- Ba2SrSiO5 (I4/mcm, no. 140): HSE03 (remark: doubtful: it includes the strain energy of another functional's geometry) ΔH_mix relative to Ba3SiO5 (I4/mcm) and Sr3SiO5 (I4/mcm) 54.55 meV/atom